Computed values

We ran Tersoff (force field) on ordered Ge0.125Si0.875 in P-43m (uniaxially strained by +2% along [111]) and found that its energy relative to the unstrained cell is 4.168 meV/atom and its uniaxial stress, positive in tension is 3.281 GPa. We ran PET-OMat-S (machine-learned potential) on Fe in I4/mmm (-2% biaxial strain in the (100) plane) (remark: doubtful) and found that its energy relative to the unstrained cell is 11.18 meV/atom and its mean in-plane stress, positive in tension is -9.921 GPa. When ordered W0.5Mo0.5Se2 in P-6m2 (applied [1-100]–[11-20] shear of +2.4%) is calculated with SevenNet-l3i5+D3(BJ) (machine-learned potential), the energy relative to the unstrained cell is 1.409 meV/atom and the shear stress is 0.940 GPa. When Ru7Rh in Amm2 (applied [001]–[100] shear of +2.4%) is calculated with GFN1-xTB (tight binding), the energy relative to the unstrained cell is 3.360 meV/atom and the shear stress is 3.195 GPa. We ran PBEsol on NbWAl10 in P312 (-0.75% biaxial strain parallel to (0001)) and found that its energy relative to the unstrained cell is 1.465 meV/atom and its mean in-plane stress, positive in tension is -2.041 GPa. We ran PET-OMat-S (machine-learned potential) on zincblende zinc monosulfide in F-43m (uniaxially strained by +2.4% along [111]) and found that its energy relative to the unstrained cell is 4.123 meV/atom and its uniaxial stress, positive in tension is 2.752 GPa. When paraelectric LiNbO3 in R-3c (+3% uniaxial strain along [1-100]) is calculated with PET-MAD-S 1.6 (machine-learned potential), the energy relative to the unstrained cell is 6.236 meV/atom and the uniaxial stress, positive in tension is 6.283 GPa. We ran PBE on a 2D sheet of ordered Hf0.5Zr0.5S2 (in-plane εxx = εyy = -1.5%) and found that its energy relative to the unstrained cell is 5.679 meV/atom and its mean in-plane stress, positive in tension is -1.481 N/m. We ran MACE-MPA-0 (machine-learned potential) on ordered Zn0.5Hg0.5S0.5Se0.5 in Pmm2 (-1.5% biaxial strain parallel to (001)) and found that its energy relative to the unstrained cell is 1.880 meV/atom and its mean in-plane stress, positive in tension is -0.810 GPa. We ran PBE on C14 Laves phase NbFe2 (+2% biaxial strain parallel to (0001)) (remark: doubtful) and found that its energy relative to the unstrained cell is 10.11 meV/atom. We ran SevenNet-l3i5 (machine-learned potential) on Fe2CoPd in P4/mmm (uniaxially strained by -3.6% along [001], zero transverse strain) (remark: doubtful: it relaxed to a cell whose proportions differ from the given one's by over 8%) and found that its energy relative to the unstrained cell is 10.07 meV/atom and its uniaxial stress, positive in tension is -6.894 GPa. We ran PBE on PtNi3Si4 in P21 (uniaxially strained by +3% along [001]) (remark: doubtful) and found that its energy relative to the unstrained cell is 4.087 meV/atom. We ran PET-OMat-S (machine-learned potential) on a 2D sheet of diantimony trisulfide (Sb2S3) (in-plane εxx = εyy = +0.5%) and found that its energy relative to the unstrained cell is 0.337 meV/atom and its mean in-plane stress, positive in tension is 0.399 N/m. When caesium silver antimony iodide (Cs2AgSbI6) in P4/mmm (+1.2% biaxial strain parallel to (100)) is calculated with SevenNet-l3i5 (machine-learned potential), the energy relative to the unstrained cell is 1.369 meV/atom and the mean in-plane stress, positive in tension is 0.392 GPa. When MgSnO3 in R3c (-3% uniaxial strain along [0001]) is calculated with PBEsol, the energy relative to the unstrained cell is 6.970 meV/atom and the uniaxial stress, positive in tension is -6.318 GPa. When Al2NP in P3m1 (+2% biaxial strain parallel to (11-20)) is calculated with PET-OMAD-S (machine-learned potential), the energy relative to the unstrained cell is 7.947 meV/atom and the mean in-plane stress, positive in tension is 4.108 GPa.